Simulation summary

Within PW91, a substitutional O impurity at the N site (next to 2 Ti and 4 Zr) in ZrTiN (space group Cmmm) (25% O) is found to have a mean density of states in a window of roughly ±0.4 eV centred on E_F of 0.565 states/eV per atom. Within revPBE, a substitutional W impurity at the Ti site in ZrTiPb2 (space group Pmma) (25% W) is found to have a mean density of states in a window of roughly ±0.4 eV centred on E_F of 0.667 states/eV per atom. Within r2SCAN+rVV10, the neutral Ti self-interstitial in HfTiSSe3 (space group P3m1) (24-atom cell) is found to have a mean density of states in a window of roughly ±0.4 eV centred on E_F of 0.382 states/eV per atom. A neutral vacancy on the Sc sublattice in Sc4Ir7Si6 (space group Im-3m) (34-atom cell) was studied in DFT-PBEsol, where its mean density of states in a window of roughly ±0.4 eV centred on E_F equals 0.495 states/eV per atom.